DFT results

Q: What does RPA@r²SCAN give for Zr3TiO (Pm-3m)?
A: The E_f is -1.14 eV/atom.

Task: estimate the r²SCAN+SOC result for ScInZr2N4 (Cmmm).
Answer: E_f -1.41 eV/atom

Q: What does r2SCAN give for orthorhombic Cd4MgSe2Te3 (Imm2, #44)?
A: The E_f is -0.73 eV/atom.

Q: What does HSE06 give for monoclinic Ba8SiGe3O16 (Pm, #6)?
A: The E_f is -2.68 eV/atom.